Computed values

compound & symmetry & theory & G [GPa] & E [GPa] \\
\hline
Mg$_{3}$SeS$_{2}$ & P$\bar{3}$m1 & DFT (r2SCAN) & 53 & 129 \\
AlHg$_{2}$CuSe$_{4}$ & I$\bar{4}$ & DFT (r2SCAN) & 21 & 56 \\